DFT results

crystal	symmetry	case	functional	remark	defect formation enthalpy ΔH_f [eV]
Hf₂TiSe₂Te₄	-	neutral antisite Ti on the Te sublattice (TiTe) (next to 3 Hf) in a sheet, 27 atoms per supercell, pure elements as reference	r2SCAN	-	3.70
SnGePbSi5	Cm	neutral Sn vacancy, 32-atom cell, from the pure elements	TPSS	doubtful: it includes the strain energy of another functional's geometry	1.10